Crystal & System & Method & Remark & Result \\
\hline
O interstitial at SiO$_{2}$/polar Al$_{0.25}$Ga$_{0.75}$N interfaces & 5.1 Å into the Al0.25Ga0.75N from interface 2, the N face, (000-1), of Al0.25Ga0.75N against SiO2, bonded to 2 Al + 2 Ga at charge +2, bonded to 3 Al at charge -2 & TASK & one site in one model; a metastable level in HSE06; the same calculation in HSE06 missed its lab check & transition level above valence band of Al0.25Ga0.75N (0/-1) 2.72 eV \\
nitrogen vacancy (V_N) in the vicinity of the Al$_{2}$O$_{3}$/Al$_{0.25}$Ga$_{0.75}$N(0001) interface & 1.5 Å deep in Al$_{0.25}$Ga$_{0.75}$N, interface 1, Ga-face (0001) Al$_{0.25}$Ga$_{0.75}$N/Al$_{2}$O$_{3}$ & HISS & one site in one model; the defect moves or rebonds away from this site; the same calculation in HSE06 missed its lab check & transition level above valence band of Al0.25Ga0.75N (+1/-1) 4.33 eV \\
N vacancy with added O near the interface of Si$_{3}$N$_{4}$ on the polar faces of Al$_{0.25}$Ga$_{0.75}$N & a-Si$_{3}$N$_{4}$/Al$_{0.25}$Ga$_{0.75}$N(000$\bar{1}$) N-face, interface 2, 1.4 Å into the a-Si$_{3}$N$_{4}$ & HSE06 & one site in one model; a metastable level; this method missed its lab check & transition level above valence band of Al0.25Ga0.75N (0/-1) 2.51 eV \\